DFT results

Compound & Case & Method & Remark & Thermodynamic transition level ε(+2/+1) relative to the valence band maximum of amorphous Y$_{2}$O$_{3}$ [eV] & CTL (+2/+1) depth below the a-Y$_{2}$O$_{3}$ CBM [eV] & Thermodynamic transition level ε(+2/+1) relative to the valence band maximum of amorphous SiO$_{2}$ [eV] & CTL (+2/+1) depth below the a-SiO$_{2}$ CBM [eV] \\
\hline
near-interface oxygen vacancy in a-Y$_{2}$O$_{3}$/a-SiO$_{2}$ & site with 2 Si and 1 Y neighbors in amorphous SiO$_{2}$, 0.2 Å away from interface 1 & HSE06 & one site in one model; a metastable level; not converged with the cell's size; this method missed its lab check & 2.12 & 3.03 & 3.54 & 3.94 \\